r²SCAN+rVV10 with HSE06 band edges predicts that interstitial H in Te2SO7 in Pmn21 has a (+/−) level relative to the valence band maximum of 3.35 eV and a (+/−) level's depth below the conduction band minimum of 1.61 eV.

r²SCAN with HSE06 band edges gives hydrogen in an interstitial position (H_{i}) in scheelite WCaO4 (remark: further charges may be stable) a (+/−) level relative to the valence band maximum of 4.17 eV and a (+/−) level's depth below the conduction band minimum of 1.51 eV.